First-principles data

monoclinic Ga<sub>2</sub>O<sub>3</sub>, F interstitial migration, path: the lowest for long-range travel along one line, charge -1 by hybrid DFT (HSE06) (remark: not checked against measurements) -> ΔP<sub>min</sub>, lowest principal value of the transition-state elastic dipole tensor less the orientational average of the ground-state one (P > 0 for expansion) -8.0 eV, middle eigenvalue of ΔP = P<sub>saddle</sub> − ⟨P<sub>ground</sub> state⟩, with ⟨ ⟩ the average over orientations (positive for lattice expansion) -0.5 eV, largest principal value of the saddle-point elastic dipole tensor relative to the orientationally averaged ground-state dipole tensor (positive for lattice expansion) 3.2 eV
second transition state in the aqueous cleavage of the Si-N bond of SiF3-N(SiH3)2 (a cluster model of silicon nitride) by water (helped by H2PO4⁻), 3 further explicit waters, etchant at 1 mol/L, associative path; at this point: Si-O forms by ωB97M-V/SMD//B3LYP-D4 -> Wiberg index of the scissile Si–N bond to the leaving group 0.68, intrinsic atomic orbital partial charge on the central silicon atom 1.92 e, IAO charge on the leaving N -1.34 e, Wiberg bond index of the forming Si–O bond 0.10
TiSi<sub>2</sub> (Fddd), B trapped at a vacancy of Si, B next to 3 Si and 3 Ti by RPBE on rescaled r²SCAN geometries (remark: not checked against measurements) -> binding energy E<sub>b</sub> between the vacancy and the B interstitial (zero-point vibrations omitted, positive if binding is favourable) 1.20 eV, energy released when the vacancy captures an interstitial B atom (positive if exothermic, with r²SCAN zero-point correction) 1.22 eV
bare Ru(0001) surface, H2O adsorbed on a full inhibitor layer of ethanol (bound by EtOH → C2H5O* + ½ H2; 5.7 per nm²), 1.57 nm² cell, gas at 10 Pa by transition-state theory on optB88-vdW//r²SCAN+rVV10 (remark: r2SCAN+rVV10 missed its lab check on layers' densities and losses; includes a rearrangement of the surface) -> log10(equilibrium coverage) of the molecularly adsorbed species at 250 °C, as a fraction of sites and with reactions neglected -8.2
NF3 adsorbed on Si(100)-(2×1), with one NH2 and one H on each dimer, and every NH2 on the same side of the row, coverage 0.85 per nm², reacted: split into N (on Si) and 3 × F (on Si), 3 F-N bonds opened by rev-vdW-DF2//r²SCAN+rVV10 (remark: not checked against measurements; other products may be lower) -> adsorption energy with surface reaction, referenced to the gas-phase molecule (exothermic negative) -10.47 eV
Cu2O(100) with 5.6 bridging OH per nm² (a model of copper's native oxide), reaction Ru(tmm)(CO)3 → Ru(tmm)(CO)2* + CO (Ru(tmm)(CO)3 = tricarbonyl(trimethylenemethane)ruthenium) at a full inhibitor layer of aniline (bound by aniline + OH* → C6H6N* + H2O; 4.2 per nm²), 1.43 nm² cell, gas at 10 Pa by transition-state theory on HSE06-D3(BJ)//r²SCAN+rVV10 (remark: not checked against measurements; from a constrained structure, not a true saddle; the final products' energy is unknown; with estimated vibrations) -> log10(r<sub>net</sub> / s⁻¹) per site at 150 °C, competing reactions neglected -50.0, log10(r<sub>net</sub> / s⁻¹) per site at 250 °C, competing reactions neglected -40.7, log10(r<sub>net</sub> / s⁻¹) per site at 350 °C, competing reactions neglected -34.4
phosphorus atom replacing aluminum at the Σ3 [1-10](112) symmetric tilt grain boundary in IrAl of CsCl type, most stable site, one solute atom per 0.88 nm² by DFT (r2SCAN) -> nearest Ir neighbour distance from the P solute 2.45 Å, nearest Al neighbour distance from the P solute 2.65 Å, Bader charge of the P solute -0.04 e, phosphorus solute atomic volume from Voronoi analysis 13.2 Å^3
Al adatom on Al/Pt-terminated fluorite PtAl2(110), ideal cut by DFT (r2SCAN) (remark: not checked against measurements; this ideal face wouldn't be stable in equilibrium) -> E<sub>f</sub>^eff at 300 °C (relative to stoichiometric bulk) -0.45 eV
bare Pt(111), one impact of a neutral 6.8 eV Xe atom, incident at 30° from the normal, on a line that passes 1.27 Å from Pt at the top and 1.59 Å from Pt at the top, slab at 0 K, depths below the host's highest atom, negative above it by r²SCAN molecular dynamics (remark: one trajectory, not a mean) -> shortest projectile–atom distance in the 1.3 fs snapshot 4.46 Å, shortest projectile–atom distance in the 24 fs snapshot 3.89 Å, shortest projectile–atom distance in the 44.4 fs snapshot 3.42 Å, shortest projectile–atom distance in the 65 fs snapshot 2.83 Å, shortest projectile–atom distance in the 86.9 fs snapshot 2.30 Å, shortest projectile–atom distance in the 103.1 fs snapshot 2.16 Å
adlayer of Cp on Mo(321), 1.67 nm² cell by r²SCAN+rVV10//rev-vdW-DF2 (remark: not checked against measurements) -> mean formation energy per adsorbate at 0.6 per nm², against CH<sub>4</sub>(g) and H<sub>2</sub>(g) 3.53 eV, mean formation energy per adsorbate at 1.2 per nm², against CH<sub>4</sub>(g) and H<sub>2</sub>(g) 3.72 eV, mean formation energy per adsorbate at 1.8 per nm², against CH<sub>4</sub>(g) and H<sub>2</sub>(g) 3.79 eV, mean formation energy per adsorbate at 2.4 per nm², against CH<sub>4</sub>(g) and H<sub>2</sub>(g) 3.85 eV, mean formation energy per adsorbate at 3.0 per nm², against CH<sub>4</sub>(g) and H<sub>2</sub>(g) 4.02 eV, mean formation energy per adsorbate at 3.6 per nm², against CH<sub>4</sub>(g) and H<sub>2</sub>(g) 4.33 eV
amorphous InGaZnO4 by HISS (remark: a learned potential made the glass; larger cells give narrower gaps) -> calculated gap with band-tail states included 3.39 eV
SnZnBa (P6<sub>3</sub>/mmc), r2SCAN structure by DFT-PBEsol -> average carrier speed at the Fermi level 4.72 ×10⁵ m/s